Pt7Hf (Fm-3m), V_Pt× by r2SCAN with the RPA's correction → energy of a vacancy of Pt with the RPA's correction 1.42 eV
Be2Pt3Nd (P6/mmm), V_Pt× by r2SCAN with the RPA's correction → energy of a vacancy of Pt with the RPA's correction 3.23 eV